First-principles data

compound & space group & system & lab value & functional & remark & result \\
\hline
AlN & F-43m & (110) surface, 9.3 Å film & AlN (wurtzite, P63mc): electron affinity 1.9 eV (298 K) & r2SCAN & - & electron affinity 2.7 eV \\
In2N4ScY & #123 & neutral missing N atom (VN) (next to 2 In and 4 Y), 32-atom cell, from the pure elements & - & PET-OMAD-S (machine-learned potential) & - & energy of formation 2.2 eV \\
WPtPd & Imm2 & (100) surface, 4.1 Å film & - & PBEsol & - & surface energy per unit area 2.8 J m⁻² \\
ScInN2 & - & (11-20) film, about 8 Å thick ({110} on the underlying cubic axes), with P for the outermost N & - & rev-vdW-DF2 & doubtful: this method may have relaxed the cell to another structure than the given one & electronic DOS in a window of about ±0.2 eV centered on the Fermi energy 0.354 states/eV per atom \\
C2MoSi(11-20) surface & #186 & 4.7 Å film & - & r2SCAN & - & surface energy per unit area 1.9 J m⁻² \\
LuRu2Si2(100) surface & #139 & 8.3 Å film & - & PBE & - & calculated energy gap 0.0 eV \\
2H-copper gallium oxide(10-10) surface & #194 & 5.1 Å film & - & PBEsol & - & valence band maximum below the vacuum level 5.0 eV \\
beta-BiI & C2/m & Se substituting for I (site 1 of 2), 1 in 12 & - & PET-OMAD-S+D3(BJ) (machine-learned potential) & - & substitution energy E_sub 0.7 eV \\